Computed values

- In3GaTeSe2S in P2/m, +2.25% shear strain between [100] and [010]: MACE-MPA-0+D3(BJ) (machine-learned potential) E(ε) − E(0) 0.889 meV per atom, τ_shear 0.436 GPa
- WMn2B4 in Immm, +4.5% biaxial strain in the (010) plane: DFT-r2SCAN (remark: doubtful) E(ε) − E(0) 57.88 meV per atom, avg. in-plane stress (+ = tension) 21.61 GPa
- In2Bi3Sb in P-6m2, -1.5% uniaxial strain along [0001]: PET-MAD-S 1.6 (machine-learned potential) E(ε) − E(0) 1.071 meV per atom, tension-positive uniaxial stress -0.740 GPa
- MgBi2O6 in P42/mnm, +1% biaxial strain in the (001) plane: DFT-PBEsol E(ε) − E(0) 1.323 meV per atom, avg. in-plane stress (+ = tension) 1.995 GPa